{"formula": "InGaZnO4 with an amorphous structure", "case": "Ga atom (neighbours O at 1.82, 1.83, 1.98, 1.98 and 2.15 Å; nearest metal In at 3.03 Å; 2.52 Å from the defect) at interstitial H (charge +1; as a hydroxyl; nearest metals Ga at 2.5 Å, In at 2.7 Å, In at 2.8 Å, Ga at 3.1 Å and In at 3.1 Å)", "xc": "HSE06 on r2SCAN geometries", "remark": "such values missed their lab check; a learned potential made the glass", "⁷¹Ga QCC (C_Q) [MHz]": -25.2, "η (EFG)": 0.14}